Within r²SCAN+rVV10, the (001) surface of vulcanite CuTe in Pmmn is found to have a surface energy of 0.18 J/m². Within r²SCAN, the (210) surface of Nb3Mo in Fm-3m is found to have a surface energy of 2.65 J/m². Within r²SCAN+rVV10, the (312) surface plane of Pt5B2 in C2/c, No. 15 is found to have a surface energy of 1.95 J/m². Within r²SCAN, the (01-12) surface of Ba3Ir2O9 in R-3c is found to have a surface energy of 0.51 J/m². Within r²SCAN+rVV10, the (11-21) surface plane of BiIn2Se in P-3m1, No. 164 is found to have a surface energy of 0.44 J/m². Within r²SCAN+rVV10, the (100) surface plane of TeSe in P1, No. 1 is found to have a surface energy of 0.25 J/m². The (012) surface plane of AuPb2I7 in P-1, No. 2 was studied in r²SCAN+rVV10, where its surface energy equals 0.25 J/m². Within GGA-PBEsol, the (111) surface plane of L21 InAu2Ce is found to have a surface energy of 1.16 J/m². Within r²SCAN, the (111) surface plane of ScGe2 (scandium digermanide) in Cmcm, No. 63 is found to have a surface energy of 0.95 J/m². Within r²SCAN, the (111) surface of NaRu2O4 in Pnma is found to have a surface energy of 1.40 J/m². Within r²SCAN+rVV10, the (101) surface plane of chalcopyrite silver indium selenide is found to have a surface energy of 0.46 J/m². The (001) surface plane of Ru2SrAs2 in I4/mmm, No. 139 was studied in GGA-PBEsol, where its surface energy equals 0.78 J/m². The (100) surface plane of pyrite-type platinum dibismuthide in Pa-3, No. 205 was studied in r²SCAN, where its surface energy equals 0.59 J/m². The (103) surface plane of In2Ba3O5ClF in I4mm, No. 107 was studied in r²SCAN (remark: may be polar), where its surface energy equals 0.82 J/m². Within r²SCAN, the (0001) surface plane of SnAsTe3 in R3m, No. 160 is found to have a surface energy of 0.06 J/m². Within GGA-PBEsol, the (211) surface plane of SnGe2Si in I-42d, No. 122 (remark: may be polar) is found to have a surface energy of 1.00 J/m². The (103) surface plane of InIrLu2 in P4/mmm, No. 123 was studied in r²SCAN, where its surface energy equals 1.19 J/m². Within r²SCAN, the (110) surface of SrLaNiRuO6 in Cm (remark: may be polar) is found to have a surface energy of 1.28 J/m². The (104) surface plane of Ni6O7 in P-1, No. 2 was studied in r²SCAN, where its surface energy equals 0.92 J/m². Within r²SCAN+rVV10, the (110) surface plane of PbCa in P4/mmm, No. 123 is found to have a surface energy of 0.66 J/m². Within r²SCAN, the (001) surface plane of Ag2Ti3 in I4/mmm, No. 139 is found to have a surface energy of 1.37 J/m². The (001) surface plane of Th2BiN2 in I4/mmm, No. 139 was studied in r²SCAN, where its surface energy equals 0.96 J/m². In experiments on ZrO2 (phase not stated), the mean surface energy is 0.6 J/m². The (213) surface plane of anatase-type zirconia in I41/amd, No. 141 was studied in r²SCAN, where its surface energy equals 1.22 J/m². The (103) surface plane of stannite HgCu2GeTe4 was studied in r²SCAN+rVV10, where its surface energy equals 0.51 J/m².